First-principles data

low-density amorphous InGaZnO4 (4.75 g/cm³), In atom (with a share of the trapped electrons; neighbours O at 2.12, 2.18 and 2.30 Å; nearest metal Ga at 3.04 Å; 1.62 Å from the defect) at an O vacancy (charge 0; the missing O was bonded to 3 In and 1 Ga; nearest metals In at 1.6 Å, In at 2.2 Å, In at 2.5 Å, Ga at 2.6 Å and Zn at 3.4 Å) / HSE06 on r2SCAN geometries (remark: such values missed their lab check, which had only other elements; a learned potential made the glass) / ¹¹⁵In quadrupolar coupling constant C_Q: -404 MHz / EFG tensor asymmetry: 0.75